{"formula": "GaP", "case": "(001) in-plane biaxial strain of +1.6%", "xc": "DFT (PBE)", "hole mass (harmonic mean over directions) [m_e]": 0.182, "energy relative to the unstrained cell [meV/atom]": 4.307, "mean in-plane stress, positive in tension [GPa]": 2.021, "experimental value": "unstrained GaP (F-43m): hole mass = 0.5 m_e (mean value)"}
{"formula": "AlSb", "case": "+2.25% uniaxial deformation along [111]", "xc": "PBE+D3(BJ)", "hole mass (harmonic mean over directions) [m_e]": 0.178, "experimental value": "unstrained AlSb (F-43m): hole mass = 0.4 m_e (mean value)"}
{"formula": "rocksalt CaS", "sg": "Fm-3m, #225", "xc": "PBE+D4", "hole mass (harmonic mean over directions) [m_e]": 0.492}
{"formula": "Ba₂PI", "sg": "R-3m, #166", "xc": "DFT-LDA", "hole mass (harmonic mean over directions) [m_e]": 1.028, "shear modulus (Hill average) [GPa]": 16.93, "Young's modulus (Hill average) [GPa]": 43.19, "elastic constant C11 [GPa]": 56.83, "elastic constant C12 [GPa]": 18.28}
{"formula": "LiF", "sg": "Fm-3m", "case": "+1% biaxial strain in the (111) plane, other dimensions held", "xc": "DFT (PBE)", "remark": "doubtful", "hole mass (harmonic mean over directions) [m_e]": 2.485}
{"formula": "α-CaF₂", "xc": "DFT (PBE)", "hole mass (harmonic mean over directions) [m_e]": 2.012}
{"formula": "BN", "sg": "P-6m2, #187", "xc": "DFT (r2SCAN)", "remark": "doubtful", "hole mass (harmonic mean over directions) [m_e]": 0.952}
{"formula": "GaAlN2", "sg": "R-3m", "xc": "revPBE", "remark": "doubtful", "hole mass (harmonic mean over directions) [m_e]": 0.873}
{"formula": "Al₂ScYN₄", "sg": "P4mm, #99", "xc": "SCAN", "hole mass (harmonic mean over directions) [m_e]": 0.391}
{"formula": "Ba₄S₃O", "sg": "Pm-3m, #221", "xc": "DFT-LDA", "hole mass (harmonic mean over directions) [m_e]": 1.107, "shear modulus (Hill average) [GPa]": 30.10, "Young's modulus (Hill average) [GPa]": 76.13, "highest zone-centre vibration of the computed cell [cm⁻¹]": 202.1, "Poisson's ratio (Hill average)": 0.265, "longitudinal speed of sound in a polycrystal [km/s]": 4.447}
{"formula": "hexagonal La₂O₂S", "case": "(0001) in-plane biaxial strain of +2.4%", "xc": "LAK", "hole mass (harmonic mean over directions) [m_e]": 2.174, "energy relative to the unstrained cell [meV/atom]": 11.39, "mean in-plane stress, positive in tension [GPa]": 3.653}
{"formula": "AlAs", "xc": "DFT (PBEsol)", "hole mass (harmonic mean over directions) [m_e]": 0.228, "shear modulus (Hill average) [GPa]": 39.58, "Young's modulus (Hill average) [GPa]": 100.4, "elastic constant C11 [GPa]": 108.1, "elastic constant C12 [GPa]": 54.40, "experimental value": "shear modulus = 44 GPa, Young's modulus = 116 GPa, C11 = 119.9 GPa (zincblende), C12 = 57.2 GPa (zinc blende, 300 K)"}
{"formula": "antifluorite Li₂Te", "xc": "vdW-DF", "hole mass (harmonic mean over directions) [m_e]": 0.533}
{"formula": "B₂NP", "sg": "P-4m2, #115", "xc": "DFT (PBE)", "hole mass (harmonic mean over directions) [m_e]": 0.259}
{"formula": "rocksalt NaI", "xc": "WC", "hole mass (harmonic mean over directions) [m_e]": 0.739}
{"formula": "NaCl", "case": "P = 6 GPa", "xc": "DFT (PBE)", "hole mass (harmonic mean over directions) [m_e]": 1.147}
{"formula": "BiBaLi", "sg": "P6₃/mmc, #194", "xc": "DFT-LDA", "hole mass (harmonic mean over directions) [m_e]": 0.105, "shear modulus (Hill average) [GPa]": 24.82, "Young's modulus (Hill average) [GPa]": 59.50, "elastic constant C11 [GPa]": 72.08, "elastic constant C12 [GPa]": 13.77}
{"formula": "NaSbF₆", "sg": "Fm-3m, #225", "case": "P = 3 GPa", "xc": "DFT-LDA", "remark": "doubtful", "hole mass (harmonic mean over directions) [m_e]": 3.614}
{"formula": "perovskite MgKF₃", "case": "P = 9 GPa", "xc": "PW91", "remark": "doubtful", "hole mass (harmonic mean over directions) [m_e]": 2.362}
{"formula": "Cd2SSe", "sg": "P-4m2", "xc": "RPBE", "hole mass (harmonic mean over directions) [m_e]": 0.255}
{"formula": "Ca₂PI", "sg": "R-3m, #166", "xc": "DFT (PBEsol)", "hole mass (harmonic mean over directions) [m_e]": 0.639}
{"formula": "CdBeSSe", "sg": "P3m1, #156", "xc": "DFT-LDA", "hole mass (harmonic mean over directions) [m_e]": 0.325}
{"formula": "InB₃N₄", "sg": "P-43m, #215", "case": "(001) in-plane biaxial strain of +1.5%", "xc": "DFT (PBEsol)", "hole mass (harmonic mean over directions) [m_e]": 1.068, "shear modulus (Hill average) [GPa]": 144.3, "Young's modulus (Hill average) [GPa]": 365.1, "energy relative to the unstrained cell [meV/atom]": 5.098, "mean in-plane stress, positive in tension [GPa]": 7.028}
{"formula": "LiRbS", "sg": "P4/nmm, #129", "xc": "DFT (PBEsol)", "hole mass (harmonic mean over directions) [m_e]": 1.047, "shear modulus (Hill average) [GPa]": 16.78, "Young's modulus (Hill average) [GPa]": 41.75, "elastic constant C11 [GPa]": 54.30, "elastic constant C12 [GPa]": 13.20}